DFT results

When the band of the symmetric Si-Cl stretch of Cl bonded to Si (mixed with the skeletal bend at Si bonded to C, two Cl and O; one mode per cell) at the reacting site before the step O-H* + O-Si(nPr)Cl2* → (O)2Si(nPr)Cl* + HCl (earlier: Si(nPr)Cl3 binds at O-H and loses Cl as HCl) on a-SiO2 surface at a coverage of 4.1 OH/nm² (1.5 nm² cell) is calculated with GGA-PBEsol (remark: such values missed their lab check in r2SCAN+rVV10; one small patch, and a learned potential made the glass; less sure, as it couples to atoms that were held), the harm. freq. is 497 cm-1.